Relaxed structures from a DFT study of Pd on Al's site in InAl7N8 (Cm)

They can include metastable forms and reference structures, such as a clean host or a free molecule. Learned potentials proposed many of the starting structures, and made any amorphous part.

A periodic cell (Al27In4N32Pd, charge -2, atomic moments summing to 0.9 μB), relaxed in r2SCAN with forces of up to 0.13 eV/Å left:
64
Lattice="-5.0701 6.3149 5.4776 5.0701 6.3149 -5.4776 -5.1002 6.3149 -5.4806" pbc="T T T"
Al 0.001 11.032 -8.202
Pd -2.289 12.626 -7.564
N -0.737 9.479 -7.44
Al -2.637 9.487 -7.313
Al -2.636 15.773 -7.313
N -0.103 12.632 -7.235
In -5.026 12.629 -5.554
N -3.004 6.316 -5.472
Al -0.031 6.316 -5.451
N 1.913 6.316 -5.467
In 5.058 6.316 -5.471
N -3.168 9.483 -5.456
In 0.02 9.476 -5.483
N 2.122 9.491 -5.475
N -3.167 15.777 -5.455
Al -5.114 9.489 -5.446
Al -5.113 15.771 -5.446
N -3.005 12.63 -5.229
N -0.699 7.783 -4.511
Al -2.557 7.904 -4.547
Al 2.54 7.886 -4.497
N -5.736 8.022 -4.47
N -5.736 10.95 -4.469
Al -2.544 11.056 -4.49
Al -2.543 14.204 -4.489
N -5.736 14.31 -4.469
N -5.735 17.238 -4.471
N -0.651 11.147 -4.441
N 1.74 4.55 -2.845
N 1.743 8.079 -2.843
N -3.146 4.668 -2.749
Al -0.085 4.749 -2.746
Al -5.068 7.915 -2.724
Al -0.084 7.882 -2.746
N -3.145 7.964 -2.75
Al -5.096 11.032 -2.729
N -3.189 11.017 -2.67
Al -0.003 11.061 -2.707
Al -5.097 14.229 -2.729
N -3.19 14.244 -2.67
N -0.796 6.315 -1.978
N -5.807 9.467 -1.962
N -0.718 12.63 -1.958
N -0.598 3.141 -1.8
Al -2.495 3.155 -1.814
Al -2.747 6.316 -1.813
Al -2.494 9.476 -1.814
N -0.597 9.49 -1.8
Al -7.582 12.63 -1.815
N -5.664 12.63 -1.823
Al -2.612 12.63 -1.83
In -5.048 9.47 -0.006
N -2.946 9.455 0.002
Al -5.06 6.316 0.093
N -3.104 6.316 0.103
Al -7.627 11.042 0.931
Al -2.504 4.737 0.976
N -5.721 7.8 1.037
Al -2.504 7.894 0.976
Al -2.53 11.06 0.98
N -5.77 11.163 0.966
N -3.162 4.774 2.786
Al -5.073 7.885 2.771
N -3.162 7.856 2.786

A periodic cell (Al27In4N32Pd, charge -3), relaxed in r2SCAN with forces of up to 0.11 eV/Å left:
64
Lattice="-5.0701 6.3149 5.4776 5.0701 6.3149 -5.4776 -5.1002 6.3149 -5.4806" pbc="T T T"
In -0.052 12.647 -10.929
Al -0.018 11.036 -8.178
Pd -2.194 12.832 -7.595
N -0.731 9.474 -7.423
Al -2.632 9.513 -7.306
Al -2.624 15.763 -7.305
N -0.021 12.599 -7.201
N -3.013 6.327 -5.46
N 1.907 6.332 -5.465
In 0.031 9.482 -5.465
N 2.131 9.507 -5.473
Al -0.035 6.334 -5.441
Al -5.108 9.515 -5.445
N -3.167 9.503 -5.447
Al -5.122 15.788 -5.44
N -3.174 15.794 -5.446
N -3.003 12.641 -5.233
N -0.727 7.796 -4.509
Al -2.584 7.921 -4.529
Al 2.549 7.889 -4.456
N -5.724 8.058 -4.483
N -5.731 10.976 -4.465
Al -2.54 11.073 -4.492
Al -2.539 14.215 -4.502
N -5.733 14.322 -4.463
N -5.737 17.249 -4.458
N -0.649 11.153 -4.421
N 1.671 8.195 -2.88
N 1.733 4.52 -2.838
N -3.148 4.664 -2.751
Al -0.067 4.764 -2.738
Al -5.164 7.9 -2.688
Al -0.113 7.906 -2.742
N -3.183 7.982 -2.741
N -3.186 11.039 -2.669
Al -5.088 11.059 -2.726
Al 0.004 11.067 -2.688
Al -5.091 14.24 -2.723
N -3.185 14.252 -2.67
N -0.821 6.329 -1.976
N -5.795 9.522 -1.948
N -0.713 12.645 -1.945
Al -2.495 3.167 -1.809
N -0.603 3.156 -1.792
Al -2.808 6.327 -1.804
Al -2.519 9.487 -1.807
N -0.627 9.511 -1.782
Al -7.584 12.645 -1.802
N -5.664 12.65 -1.814
Al -2.607 12.645 -1.824
In 0.08 6.333 -0.092
In -5.045 9.487 0.007
N -2.946 9.473 0.013
Al -5.061 6.321 0.111
N -3.099 6.332 0.135
Al -7.631 11.054 0.942
Al -2.501 4.75 0.993
Al -2.504 7.914 0.992
Al -2.534 11.09 1.024
N -5.773 11.182 0.975
N -5.717 7.813 1.051
N -3.156 4.797 2.806
Al -5.065 7.904 2.786
N -3.156 7.865 2.805

A periodic cell (Al27In4N32Pd, charge -3), relaxed in r2SCAN with forces of up to 0.12 eV/Å left:
64
Lattice="-5.0701 6.3149 5.4776 5.0701 6.3149 -5.4776 -5.1002 6.3149 -5.4806" pbc="T T T"
Al -0.044 11.027 -8.179
N -0.747 9.457 -7.427
Al -2.647 9.485 -7.309
N -0.201 12.607 -7.251
Al -2.643 15.717 -7.293
Pd -2.75 13.082 -7.106
N -3.015 6.309 -5.468
N 1.912 6.306 -5.47
In 0.03 9.438 -5.473
N 2.127 9.518 -5.533
Al -0.037 6.303 -5.443
Al -5.127 9.475 -5.439
N -3.18 9.451 -5.438
Al -0.054 12.603 -5.407
Al -5.134 15.772 -5.425
N -3.198 15.822 -5.416
N -3.009 12.556 -5.026
Al 2.538 7.921 -4.585
N -0.719 7.758 -4.496
Al -2.574 7.877 -4.524
N -5.755 7.996 -4.471
N -5.744 10.948 -4.474
Al -2.543 14.211 -4.519
N -5.747 14.292 -4.465
Al -2.531 10.967 -4.432
N -0.644 11.1 -4.423
N -5.783 17.242 -4.447
N 1.711 8.241 -3.032
N 1.765 4.525 -2.836
N -3.188 4.66 -2.758
Al -0.048 4.738 -2.739
Al -0.05 7.845 -2.722
Al -5.135 7.886 -2.698
N -3.191 7.944 -2.74
Al -5.101 11.021 -2.731
Al 0.012 11.027 -2.692
Al -5.096 14.219 -2.728
N -3.191 14.24 -2.67
N -3.196 10.979 -2.631
N -0.87 6.277 -2
N -5.81 9.475 -1.959
N -0.717 12.61 -1.957
N -0.599 3.125 -1.799
Al -2.497 3.163 -1.849
Al -2.797 6.292 -1.814
Al -2.51 9.435 -1.795
N -0.613 9.463 -1.777
Al -7.582 12.615 -1.807
N -5.659 12.622 -1.817
Al -2.612 12.614 -1.847
In 0.087 6.319 -0.113
N -2.962 9.424 0.012
In -5.064 9.451 -0.007
In -0.019 12.604 0.011
N -3.144 6.303 0.106
Al -7.631 11.055 0.949
Al -2.519 4.731 0.981
N -5.72 7.789 1.046
Al -2.522 7.866 0.985
Al -2.569 11.025 0.99
N -5.766 11.149 0.973
N -3.154 4.772 2.805
N -3.159 7.836 2.801
Al -5.068 7.87 2.775

A periodic cell (Al55In8N64Pd, charge -1, atomic moments summing to 1.7 μB), relaxed in r2SCAN:
128
Lattice="-10.1702 -6.3149 -0.003 10.1702 -6.3149 0.003 0.0301 -6.3149 10.9582" pbc="T T T"
Al -0.029 -9.483 0.042
N 1.92 -9.48 0.024
In -10.156 -6.315 -0.001
N -8.042 -6.315 0.002
Al -5.098 -6.315 0.03
N -3.15 -6.315 0.024
In -0.025 -6.316 0.004
N 2.082 -6.315 0.001
Al 5.048 -6.315 0.03
N 7.001 -6.315 0.007
N 1.92 -3.15 0.024
In 5.108 -3.171 0.001
In -5.061 -3.144 -0.002
Al -0.028 -3.147 0.042
Al -2.541 -11.049 0.938
Al 2.518 -7.893 0.945
Al 7.629 -7.898 0.94
Al 2.518 -4.738 0.945
Al 2.562 -11.05 0.955
N -0.655 -10.946 1.022
N -0.663 -8.015 1.02
Al -7.609 -7.895 0.952
Al -2.544 -7.901 0.957
N -5.73 -7.785 1.003
N 4.377 -7.776 0.985
N 4.377 -4.853 0.985
N -5.73 -4.845 1.003
Al -2.544 -4.729 0.956
N -0.663 -4.616 1.019
N -0.655 -1.685 1.022
N -3.295 -10.886 2.615
N 6.873 -8.063 2.615
N -8.241 -7.928 2.749
Al 5.037 -7.892 2.724
Al 5.037 -4.739 2.725
Al 0.009 -14.22 2.766
Al 5.071 -11.069 2.759
Al 0.009 -11.038 2.767
N 1.93 -11.016 2.753
Al -5.099 -7.876 2.757
N -3.182 -7.857 2.766
Al -0.017 -7.915 2.761
N 1.898 -7.912 2.764
N -3.182 -4.775 2.765
Al -0.017 -4.714 2.761
N 1.898 -4.718 2.764
N -0.713 -9.476 3.522
N -5.81 -6.315 3.52
N 4.365 -6.315 3.51
N -0.713 -3.153 3.522
Pd -2.453 -12.632 3.614
Al -2.611 -9.474 3.635
Al 7.558 -9.472 3.636
N -0.297 -12.628 3.73
Al 2.455 -12.63 3.662
Al -7.578 -9.471 3.654
N -5.675 -9.466 3.67
Al 2.592 -9.473 3.657
N 4.495 -9.479 3.672
Al -2.499 -6.315 3.652
N -0.576 -6.315 3.666
Al 2.482 -6.315 3.652
In -5.004 -12.629 5.438
N 1.997 -12.63 5.549
N -8.037 -9.474 5.486
Al -5.086 -9.482 5.511
N -3.134 -9.474 5.504
In 0.021 -9.472 5.473
N 2.133 -9.47 5.489
Al 5.084 -9.462 5.513
N 7.037 -9.47 5.506
In -5.077 -6.315 5.47
N -2.957 -6.315 5.484
Al -0.009 -6.315 5.515
N 1.939 -6.315 5.503
In 0.021 -3.158 5.473
Al 0.041 -12.629 5.567
N -2.946 -12.628 5.731
Al 2.582 -14.218 6.447
Al -7.596 -11.054 6.426
Al 7.645 -11.052 6.43
Al 2.583 -11.042 6.447
Al -2.525 -7.892 6.427
Al 2.574 -7.89 6.429
Al -2.494 -14.226 6.476
N -0.611 -14.109 6.517
N -0.611 -11.149 6.518
Al -2.494 -11.032 6.476
N -5.724 -10.95 6.483
N 4.458 -10.93 6.497
N -5.713 -8.014 6.494
N 4.446 -7.994 6.485
N -0.645 -7.778 6.494
N -0.645 -4.851 6.494
N -8.239 -11.073 8.237
Al -5.066 -11.031 8.225
Al 5.1 -11.03 8.237
N 7.016 -11.036 8.239
Al -5.071 -7.914 8.234
N -3.155 -7.909 8.236
Al 0.016 -7.872 8.233
N 1.931 -7.872 8.24
Al 5.104 -7.914 8.228
Al 0.016 -4.758 8.233
N -3.156 -14.247 8.272
Al 0.023 -14.198 8.252
N 1.936 -14.197 8.254
Al 0.023 -11.061 8.252
N 1.936 -11.063 8.254
N -3.156 -11.013 8.272
N -0.687 -12.63 8.999
N -5.775 -9.474 9.002
N 4.396 -9.47 9.004
N -0.688 -6.315 9.003
Al -2.468 -15.793 9.13
N -0.547 -15.798 9.147
Al 2.51 -15.794 9.137
Al -7.55 -12.63 9.129
N -5.629 -12.63 9.135
Al -2.58 -12.63 9.125
Al 2.605 -12.63 9.138
N 4.523 -12.629 9.134
Al 7.59 -12.63 9.13
Al -2.468 -9.467 9.13
N -0.547 -9.462 9.146
Al 2.51 -9.466 9.137
N -2.924 -15.78 10.938
N -2.924 -9.481 10.937

A periodic cell (Al55In8N64Pd, charge +1, atomic moments summing to 1.6 μB), relaxed in r2SCAN:
128
Lattice="-10.1702 -6.3149 -0.003 10.1702 -6.3149 0.003 0.0301 -6.3149 10.9582" pbc="T T T"
Al -0.022 -9.475 0.041
N 1.925 -9.479 0.032
N -8.047 -6.315 0.006
Al -5.105 -6.315 0.037
N -3.154 -6.315 0.025
In -0.004 -6.316 0.003
N 2.107 -6.315 0.008
Al 5.051 -6.314 0.03
N 7.009 -6.315 0.023
Al -0.022 -3.155 0.04
N 1.925 -3.151 0.031
Al -2.533 -11.042 0.907
Al 2.533 -7.895 0.949
Al 7.637 -7.904 0.91
Al 2.533 -4.735 0.949
Al 2.551 -11.056 0.956
N -0.662 -10.946 1.023
N -0.657 -8.012 1.022
Al -7.618 -7.889 0.953
Al -2.536 -7.891 0.956
N -5.743 -7.78 1.017
N 4.408 -7.782 0.999
N -5.743 -4.85 1.017
N 4.407 -4.848 1
Al -2.536 -4.739 0.955
N -0.656 -4.619 1.022
N -0.663 -1.685 1.023
Al 0.001 -10.994 2.75
N -3.242 -10.924 2.673
N 6.93 -8.021 2.676
Al 5.025 -7.898 2.738
Al 5.024 -4.73 2.739
Al 0.002 -1.637 2.749
N 1.904 -11.04 2.774
N -8.267 -7.905 2.769
Al -5.088 -7.868 2.755
N -3.175 -7.856 2.764
Al -0.002 -7.906 2.76
N 1.915 -7.913 2.768
Al -5.088 -4.762 2.754
N -3.175 -4.774 2.764
Al -0.002 -4.724 2.76
N 1.915 -4.717 2.769
N -0.707 -9.466 3.535
N -5.793 -6.315 3.528
N 4.395 -6.315 3.519
N -0.706 -3.165 3.536
Pd -2.494 -12.631 3.678
N -0.471 -12.631 3.72
Al 2.499 -12.63 3.665
Al -7.581 -9.469 3.662
N -5.664 -9.461 3.668
Al 2.589 -9.475 3.664
N 4.507 -9.483 3.669
Al 7.582 -9.521 3.662
Al -2.589 -9.425 3.659
Al -2.482 -6.315 3.659
N -0.56 -6.315 3.67
Al 2.486 -6.315 3.657
N 1.961 -12.63 5.521
In -10.132 -9.48 5.483
N -8.027 -9.472 5.491
Al -5.088 -9.465 5.514
N -3.132 -9.468 5.505
In 0.037 -9.466 5.486
N 2.144 -9.472 5.494
Al 5.082 -9.479 5.517
N 7.038 -9.477 5.508
In -5.056 -6.315 5.479
N -2.945 -6.315 5.487
Al 0.003 -6.314 5.521
N 1.96 -6.314 5.508
In 5.093 -6.314 5.478
N -2.945 -12.629 5.636
Al 0.035 -12.63 5.598
Al 7.659 -11.062 6.441
Al -7.598 -11.05 6.439
Al -2.512 -7.883 6.438
Al 2.572 -7.894 6.442
Al -2.493 -14.266 6.477
Al 2.578 -14.216 6.451
N -0.628 -14.108 6.511
N -0.628 -11.152 6.512
Al -2.494 -10.993 6.478
Al 2.578 -11.043 6.45
N -5.712 -10.937 6.489
N 4.452 -10.938 6.498
N -5.719 -8.006 6.496
N 4.458 -8.007 6.491
N -0.634 -7.779 6.498
N -0.635 -4.851 6.499
Al 5.097 -14.226 8.241
N -8.239 -11.07 8.242
Al -5.073 -11.033 8.239
Al 5.097 -11.033 8.24
N 7.014 -11.035 8.243
N -3.157 -7.91 8.24
Al 0.016 -7.873 8.241
N 1.931 -7.874 8.245
Al 5.097 -7.912 8.242
Al 0.016 -4.756 8.241
N -3.158 -14.233 8.254
Al 0.02 -14.197 8.257
N 1.93 -14.193 8.253
Al 0.02 -11.063 8.258
N 1.93 -11.067 8.252
N -3.157 -11.027 8.254
N -0.689 -12.63 9.004
N -5.775 -9.474 8.999
N 4.395 -9.471 9.002
N -0.689 -6.315 9.009
Al -2.468 -15.795 9.131
Al 2.508 -15.791 9.138
Al -7.553 -12.63 9.132
N -5.633 -12.63 9.141
Al -2.577 -12.63 9.136
Al 2.611 -12.63 9.139
N 4.53 -12.629 9.143
Al 7.592 -12.63 9.129
Al -2.469 -9.465 9.131
Al 2.508 -9.469 9.138
N -0.55 -15.792 9.151
N -0.55 -9.467 9.151
N -2.937 -9.484 10.95
In -5.051 -15.784 10.953
N -2.937 -15.776 10.95
In -10.122 -12.631 10.954
In -5.05 -9.476 10.953

A periodic cell (Al55In8N64Pd, charge +3), relaxed in r2SCAN with forces of up to 0.11 eV/Å left:
128
Lattice="-10.1702 -6.3149 -0.003 10.1702 -6.3149 0.003 0.0301 -6.3149 10.9582" pbc="T T T"
N -2.977 -9.466 0.007
Al -0.019 -9.468 0.028
N 1.927 -9.479 0.031
N -8.043 -6.315 0.005
Al -5.108 -6.315 0.034
N -3.155 -6.315 0.025
In 0.004 -6.315 0.001
N 2.125 -6.314 0.01
Al 5.051 -6.315 0.021
N 7.008 -6.316 0.009
N -2.977 -3.165 0.007
Al -0.02 -3.161 0.029
N 1.926 -3.15 0.031
Al -2.516 -11.061 0.865
Al 2.558 -11.056 0.948
Al -7.612 -7.888 0.946
Al 7.652 -7.887 0.869
N -0.661 -10.948 1.009
N -0.653 -8.009 1.016
Al -2.531 -7.887 0.952
Al 2.527 -7.9 0.952
N -5.739 -7.781 1.017
N 4.418 -7.78 1.003
N 4.419 -4.85 1.005
N -5.74 -4.849 1.017
Al -2.531 -4.743 0.952
Al 2.527 -4.728 0.953
N -0.654 -4.62 1.017
N -0.664 -1.682 1.011
N -3.231 -11.032 2.715
Al 0.017 -10.97 2.723
N 6.933 -7.917 2.72
Al 0.018 -1.658 2.724
N 1.906 -11.042 2.77
N -8.265 -7.902 2.765
Al -5.095 -7.869 2.755
N -3.179 -7.877 2.759
Al -0.008 -7.9 2.756
N 1.91 -7.917 2.767
Al 4.968 -7.882 2.758
Al -5.095 -4.762 2.754
N -3.179 -4.754 2.76
Al -0.008 -4.728 2.756
N 1.91 -4.71 2.768
Al 4.971 -4.747 2.759
N -0.712 -9.469 3.528
N -5.791 -6.315 3.527
N 4.361 -6.314 3.539
N -0.713 -3.158 3.529
Pd -2.499 -12.634 3.64
N -0.501 -12.627 3.699
Al 2.503 -12.63 3.662
Al -7.584 -9.468 3.66
N -5.656 -9.469 3.669
Al 2.583 -9.474 3.662
N 4.513 -9.476 3.67
Al 7.592 -9.54 3.691
Al -2.577 -9.406 3.687
Al -2.487 -6.315 3.652
N -0.567 -6.314 3.669
Al 2.451 -6.314 3.662
N -2.96 -12.632 5.531
N 1.948 -12.63 5.512
In -10.132 -9.479 5.478
N -8.026 -9.471 5.486
Al -5.096 -9.461 5.521
N -3.14 -9.465 5.504
In 0.036 -9.467 5.482
N 2.144 -9.473 5.49
Al 5.073 -9.484 5.524
N 7.029 -9.481 5.508
In -5.058 -6.315 5.478
N -2.947 -6.315 5.477
Al -0.004 -6.315 5.522
N 1.952 -6.314 5.514
In 5.04 -6.315 5.496
Al 0.036 -12.63 5.615
Al 2.574 -14.217 6.449
Al 7.654 -11.071 6.445
Al -7.615 -11.048 6.444
Al -2.517 -7.875 6.442
Al 2.553 -7.895 6.448
Al -2.496 -14.292 6.476
N -0.642 -14.108 6.505
N -0.643 -11.153 6.506
Al -2.497 -10.97 6.476
Al 2.573 -11.043 6.45
N -5.722 -10.928 6.498
N 4.445 -10.943 6.497
N -5.724 -8.002 6.494
N 4.447 -8.017 6.5
N -0.641 -7.782 6.493
N -0.641 -4.847 6.494
N -3.164 -14.224 8.243
N 1.923 -14.192 8.246
Al 5.093 -14.225 8.241
N -8.244 -11.07 8.244
N 1.922 -11.068 8.246
Al -5.083 -11.032 8.247
N -3.163 -11.037 8.243
Al 5.093 -11.036 8.241
N 7.009 -11.031 8.243
N -3.161 -7.915 8.24
Al 0.012 -7.872 8.236
N 1.926 -7.875 8.247
Al 5.087 -7.913 8.249
Al 0.013 -4.758 8.236
Al 0.015 -14.197 8.258
Al 0.014 -11.062 8.259
N -0.687 -12.63 9.006
N -5.781 -9.471 8.999
N 4.389 -9.475 9.001
N -0.696 -6.315 9.001
Al -2.471 -15.797 9.13
N -0.559 -15.794 9.146
Al 2.501 -15.789 9.133
Al -7.558 -12.63 9.13
N -5.636 -12.63 9.141
Al -2.573 -12.629 9.138
Al 2.608 -12.63 9.129
N 4.527 -12.63 9.143
Al 7.589 -12.631 9.111
Al -2.473 -9.464 9.131
N -0.559 -9.466 9.146
Al 2.5 -9.47 9.134
In -10.113 -12.631 10.938
In -5.06 -9.478 10.949
In 5.109 -9.467 10.951

A periodic cell (Al55In8N64Pd, charge -3), relaxed in r2SCAN:
128
Lattice="-10.1702 -6.3149 -0.003 10.1702 -6.3149 0.003 0.0301 -6.3149 10.9582" pbc="T T T"
In -5.029 -9.5 0.017
Al -0.02 -9.467 0.029
N 1.928 -9.467 0.008
In 5.142 -9.443 0.019
In -10.153 -6.316 0.015
N -8.03 -6.315 -0.002
Al -5.091 -6.315 0.032
N -3.143 -6.315 0.025
Al 5.057 -6.315 0.04
Al -0.018 -3.164 0.028
N 1.929 -3.164 0.009
Al 2.517 -7.889 0.946
Al 2.518 -4.742 0.946
Al -2.513 -11.098 1.018
Al 2.565 -11.038 0.953
N -0.622 -10.919 0.988
N -0.665 -8.007 1.017
Al -7.607 -7.907 0.951
Al -2.554 -7.915 0.971
N -5.725 -7.79 0.995
N 4.367 -7.772 0.987
Al 7.659 -7.847 1.021
N 4.368 -4.857 0.987
N -5.723 -4.839 0.995
Al -2.554 -4.715 0.972
N -0.665 -4.624 1.016
N -0.621 -1.713 0.985
N -3.346 -10.791 2.611
N 6.82 -8.158 2.61
N 1.926 -10.963 2.717
N -8.248 -7.98 2.715
Al 5.041 -7.895 2.736
Al 5.043 -4.735 2.736
Al 5.044 -11.075 2.771
Al -0.037 -11.045 2.765
Al -5.126 -7.87 2.767
Al -0.021 -7.909 2.76
N 1.888 -7.899 2.762
Al 10.125 -7.896 2.77
N -3.197 -7.839 2.778
N -3.197 -4.791 2.778
Al -0.02 -4.722 2.759
N 1.889 -4.731 2.761
Pd -2.17 -12.649 3.316
N -0.719 -9.451 3.52
N -5.89 -6.315 3.507
N 4.346 -6.315 3.506
N -0.718 -3.181 3.52
Al -7.592 -9.472 3.648
Al -2.62 -9.485 3.638
Al 7.551 -9.459 3.641
N 0.021 -12.625 3.743
Al 2.262 -12.63 3.654
N -5.702 -9.461 3.684
Al 2.579 -9.472 3.652
N 4.468 -9.483 3.688
Al -2.514 -6.315 3.66
N -0.584 -6.315 3.671
Al 2.479 -6.315 3.651
In -4.958 -12.629 5.403
In 5.053 -12.63 5.442
N -8.047 -9.476 5.492
Al -5.089 -9.487 5.508
N -3.14 -9.466 5.515
In 0.01 -9.479 5.463
N 2.123 -9.468 5.495
Al 5.082 -9.457 5.512
N 7.03 -9.479 5.518
N -2.981 -6.315 5.494
Al -0.019 -6.314 5.516
N 1.927 -6.315 5.505
In 0.01 -3.15 5.463
Al 0.037 -12.629 5.57
N 2.013 -12.629 5.605
N -2.951 -12.629 5.706
Al -2.505 -14.2 6.445
Al -7.591 -11.057 6.421
Al -2.505 -11.059 6.445
Al 7.634 -11.052 6.432
Al -2.537 -7.892 6.429
Al 2.579 -7.887 6.424
Al 2.586 -14.219 6.452
N -0.615 -14.111 6.518
N -0.616 -11.147 6.519
N -5.726 -10.959 6.479
Al 2.586 -11.04 6.452
N 4.463 -10.925 6.504
N -5.708 -8.019 6.5
N 4.445 -7.985 6.482
N -0.65 -7.78 6.495
N -0.651 -4.85 6.495
Al 0.024 -14.199 8.243
N -8.236 -11.073 8.236
Al 0.024 -11.061 8.243
Al -5.056 -11.034 8.218
Al 5.105 -11.029 8.241
N 7.018 -11.039 8.245
Al -5.066 -7.915 8.237
N -3.153 -7.906 8.242
Al 0.015 -7.873 8.232
N 1.934 -7.872 8.239
Al 5.115 -7.911 8.221
Al 0.015 -4.757 8.232
N -3.149 -14.253 8.273
N 1.938 -14.2 8.26
N 1.938 -11.059 8.26
N -3.149 -11.007 8.273
N -0.685 -12.63 8.993
N -5.762 -9.478 9.008
N 4.409 -9.466 9.011
N -0.681 -6.315 9.005
Al -2.464 -15.794 9.139
N -0.539 -15.792 9.136
Al 2.524 -15.792 9.137
Al -7.542 -12.63 9.13
N -5.624 -12.63 9.134
Al -2.582 -12.63 9.119
Al 2.608 -12.63 9.137
N 4.524 -12.63 9.136
Al 7.593 -12.63 9.141
Al -2.463 -9.466 9.139
N -0.539 -9.468 9.135
Al 2.525 -9.468 9.137
N -2.899 -15.8 10.946
N -2.899 -9.461 10.945
In 0 -12.631 10.956
N 2.106 -12.63 10.954
N 7.023 -12.63 10.954

A periodic cell (Al55In8N64Pd, charge -2, atomic moments summing to 0.9 μB), relaxed in r2SCAN:
128
Lattice="-10.1702 -6.3149 -0.003 10.1702 -6.3149 0.003 0.0301 -6.3149 10.9582" pbc="T T T"
In 0.012 -12.63 0.016
In -5.047 -9.487 0.01
Al -0.028 -9.481 0.048
N 1.922 -9.479 0.022
N -8.037 -6.315 0.005
Al -5.087 -6.314 0.037
N -3.141 -6.315 0.025
In -0.022 -6.316 0.004
N 2.083 -6.315 0.002
Al 5.053 -6.315 0.041
N 7.003 -6.315 0.008
N 1.922 -3.151 0.021
In -5.047 -3.142 0.01
Al -0.028 -3.149 0.047
Al 2.517 -7.892 0.949
Al 2.517 -4.738 0.948
Al -2.545 -11.041 0.96
Al 2.566 -11.046 0.96
N -0.654 -10.942 1.026
N -0.665 -8.011 1.022
Al -7.604 -7.899 0.956
Al -2.549 -7.903 0.973
Al 7.626 -7.903 0.963
N -5.725 -7.785 1.007
N 4.372 -7.777 0.984
N 4.371 -4.852 0.984
N -5.725 -4.844 1.007
Al -2.549 -4.726 0.972
N -0.664 -4.619 1.022
N -0.653 -1.689 1.025
N -3.327 -10.796 2.585
N 6.846 -8.147 2.588
N 1.934 -11.001 2.746
N -8.235 -7.944 2.742
Al 5.052 -7.9 2.727
Al 5.05 -4.729 2.727
Al 0 -14.223 2.78
Al 5.074 -11.069 2.768
Al -0.001 -11.039 2.78
Al -5.096 -7.876 2.766
Al -0.015 -7.912 2.764
N 1.896 -7.906 2.765
N -3.179 -7.843 2.781
N -3.179 -4.788 2.78
Al -0.015 -4.719 2.764
N 1.896 -4.724 2.765
N -0.707 -9.463 3.524
N -5.831 -6.315 3.515
N 4.363 -6.315 3.503
N -0.707 -3.167 3.524
Pd -2.375 -12.625 3.623
Al -2.609 -9.488 3.636
Al 7.561 -9.458 3.638
N -0.189 -12.632 3.728
Al 2.41 -12.63 3.663
Al -7.582 -9.475 3.656
N -5.688 -9.459 3.682
Al 2.589 -9.47 3.659
N 4.483 -9.485 3.684
Al -2.497 -6.315 3.662
N -0.571 -6.315 3.672
Al 2.486 -6.315 3.652
In -4.994 -12.629 5.424
N -8.04 -9.475 5.493
Al -5.088 -9.485 5.512
N -3.138 -9.462 5.513
In 0.021 -9.474 5.472
N 2.131 -9.47 5.496
Al 5.083 -9.459 5.514
N 7.033 -9.483 5.516
In -5.086 -6.315 5.462
N -2.965 -6.315 5.494
Al -0.009 -6.315 5.518
N 1.939 -6.315 5.508
In 0.02 -3.156 5.472
Al 0.033 -12.63 5.559
N 2.002 -12.629 5.567
N -2.962 -12.629 5.737
Al -7.592 -11.055 6.427
Al 7.646 -11.056 6.435
Al -2.524 -7.889 6.432
Al 2.579 -7.89 6.43
Al -2.496 -14.22 6.451
Al 2.583 -14.218 6.45
N -0.611 -14.11 6.52
N -0.611 -11.149 6.52
N -5.722 -10.955 6.486
Al -2.496 -11.039 6.451
Al 2.583 -11.041 6.45
N 4.46 -10.927 6.503
N -5.711 -8.016 6.5
N 4.448 -7.989 6.488
N -0.641 -7.78 6.5
N -0.641 -4.85 6.5
N -8.237 -11.072 8.241
Al -5.06 -11.037 8.225
Al 5.1 -11.028 8.243
N 7.014 -11.036 8.245
Al -5.071 -7.916 8.24
N -3.157 -7.908 8.242
Al 0.017 -7.873 8.239
N 1.934 -7.873 8.244
Al 5.111 -7.908 8.228
Al 0.016 -4.756 8.239
N -3.151 -14.248 8.263
Al 0.026 -14.196 8.251
N 1.938 -14.195 8.258
Al 0.026 -11.064 8.25
N 1.939 -11.064 8.258
N -3.151 -11.012 8.263
N -0.689 -12.63 9
N -5.769 -9.481 9.007
N 4.402 -9.463 9.009
N -0.682 -6.315 9.011
Al -2.463 -15.79 9.127
N -0.54 -15.794 9.148
Al 2.516 -15.791 9.14
Al -7.547 -12.63 9.131
N -5.629 -12.63 9.144
Al -2.583 -12.63 9.12
Al 2.61 -12.63 9.142
N 4.529 -12.629 9.141
Al 7.594 -12.63 9.135
Al -2.463 -9.47 9.127
N -0.54 -9.466 9.148
Al 2.516 -9.469 9.14
N -2.912 -15.773 10.929
N -2.912 -9.487 10.929
